{"formula": "RbKO2", "sg": "C2/c", "case": "+0.75% uniaxial strain along [001]", "xc": "HSE", "calculated smallest direct gap [eV]": 3.718, "energy relative to the unstrained cell [meV/atom]": 0.117, "uniaxial stress, positive in tension [GPa]": 0.242}
{"formula": "In₂NP", "sg": "P3m1", "xc": "PBE0", "calculated smallest direct gap [eV]": 0.446}